Simulation summary

Crystal & Space group & System & Functional & Remark & E$_{f}$ [eV] \\
\hline
CuYSi & P6$_{3}$/mmc, hexagonal & point defect V$_{\mathrm{Cu}}^{0}$, 24-atom cell, from the pure elements & HSE06 & doubtful: it includes the strain energy of another functional's geometry & 1.34 \\
InZr$_{3}$N$_{2}$ & P6$_{3}$/mmc, hexagonal & point defect Zr$_{\mathrm{In}}^{0}$, 36-atom cell, from the pure elements & PBEsol & - & 0.81 \\